BiBr6Sb (space group C2)
functional: LDA
remark: doubtful: it includes the strain energy of another functional's geometry
enthalpy of mixing ΔH_mix from the C2/m end members BiBr3 and SbBr3: 0.297 meV/atom